ordered In0.6Ga0.4P0.4Sb0.6 (C2, no. 5), neutral P vacancy, supercell of 30 atoms
functional: DFT-HSE06
calculated largest gap near EF: 0.243 eV
calculated gap between the highest occupied and lowest unoccupied levels: 0.000 eV

Al3GaS6 (Cm)
functional: SevenNet-0 (machine-learned potential)
compression modulus: 28 GPa

CoCeSb2 (P4/nmm, no. 129)
functional: DFT-PBEsol
magnetic moment: 0.2 μB per atom

GaTi3 (Pm-3n, no. 223), neutral Ti vacancy, supercell of 32 atoms
functional: DFT-r2SCAN
mean radial shift ⟨Δr⟩ of the defect's first neighbours (negative if inward): -0.008 Å
largest displacement of a host atom: 0.183 Å

ordered In0.5Ga0.5S0.5Se0.5 (Pmn21, no. 31)
functional: DFT-PBEsol
me*: 0.21 m₀

Sc5Sn2Sb (I4/mcm), neutral Sc vacancy (14-fold site), 32-atom cell, from the pure elements
functional: r2SCAN+SOC
remark: doubtful: it includes the strain energy of another functional's geometry
E_form: 1.5 eV

Ir2La5O12 (C2/m, no. 12), Sn atom occupying an Ir lattice site, sublattice concentration 1/4
functional: DFT-PBEsol
ΔE_sub: -2.5 eV

LaCO (C2/m), (010) surface, 4.0 Å film
functional: DFT-PBEsol
γ_surf: 0.8 J/m^2

Al2Ru3Mo (110) (P4/mmm, no. 123), 6.3 Å thick film
functional: HSEsol
calculated bandgap energy: 0.0 eV

Ca5Zn4Ga (P4/mmm), (101) surface, 14.2 Å film
functional: DFT-PBEsol
WF: 3.2 eV

CdZn3S2Te2 (Pm), neutral Te-on-Cd antisite, 32-atom cell, from the pure elements
functional: DFT-PBEsol
E_form: 2.3 eV

Pd2AuZn6 (P-62m), neutral Pd vacancy, 27-atom cell, from the pure elements
functional: WC
remark: doubtful: it includes the strain energy of another functional's geometry
E_form: 2.2 eV